DFT results

| Compound | Space group | System | observed | Method | Result |
|---|---|---|---|---|---|
| orthorhombic CoLa2O4 | Cmce, No. 64 | - | ordered moment = 2.9 μB (for Co) | DFT (r2SCAN) | density of states within about 0.4 eV of the Fermi level 0.139 states/eV per atom; spin polarisation near the Fermi level -52.04 %; largest spin moment on one atom 2.266 μB |
| MoW4Si10 | Immm, No. 71 | neutral Si vacancy (V_Si) (next to 1 Mo, 5 Si and 4 W), supercell size: 30 atoms | - | DFT-PBEsol | density of states within about 0.4 eV of the Fermi level 0.326 states/eV per atom |
| ruthenium dioxide | Pa-3, No. 205 | Sb replacing Ru (Sb_Ru), 1 out of 8 | - | DFT (r2SCAN) | density of states within about 0.4 eV of the Fermi level 0.553 states/eV per atom |
| Sc2Ru3Ni | R-3m | neutral Ni-on-Ru antisite, 24-atom cell | - | hybrid DFT (HSE06) | density of states within about 0.4 eV of the Fermi level 0.507 states/eV per atom |